compound, space group, case, method, result
SrGaAlTe4, "P4/nbm, tetragonal", at T = 600 K, r²SCAN+rVV10, cubic forces at classical thermal displacements percent of harmonic 27; four phonon percent of heat carrying phonons scattering 14; tunnelling percent of conductivity 11
Rb2SrP2O7, "C2/c, monoclinic", -, r²SCAN, formation energy -2.72 eV/atom
Ba4SiAs4, "P-43n, cubic", at T = 300 K, r²SCAN+rVV10, cubic forces at classical thermal displacements percent of harmonic 21; four phonon percent of heat carrying phonons scattering 3; tunnelling percent of conductivity 21
CoFeTa4O12, "Cmmm, orthorhombic", -, r²SCAN+U, energy above hull 0.0 meV/atom; density 8.23 g/cm³; formation energy with spin-orbit coupling -2.838 eV/atom
Ca2AlTiSi2O9F, "P1, triclinic", -, r²SCAN, "rms displacement at 298 K (Ti, a) 0.063 Å; rms displacement at 298 K (Ti, b) 0.061 Å; rms displacement at 298 K (Ti, c) 0.058 Å; rms displacement at 298 K (Si, a) 0.057 Å; rms displacement at 298 K (Si, b) 0.055 Å; rms displacement at 298 K (Si, c) 0.065 Å"
Ba3CaRu2O9, "P-3m1, trigonal", at T = 300 K, r²SCAN, lattice thermal conductivity within one 100 nm grain (a) 3.1 W/(m K); lattice thermal conductivity within one 100 nm grain (b) 3.1 W/(m K); lattice thermal conductivity within one 100 nm grain (c) 2.6 W/(m K)
KPF6, "R-3, rhombohedral", conduction electrons, HSE06 + SOC, Seebeck coefficient at 900 K (doping 1e+18 per cm³) -568 μV/K; Seebeck coefficient at 900 K (doping 1e+19 per cm³) -371 μV/K; Seebeck coefficient at 900 K (doping 1e+20 per cm³) -184 μV/K
InGaCrF6, "C2, monoclinic", -, r²SCAN+U and HSE06, highest polar longitudinal frequency 550 cm-1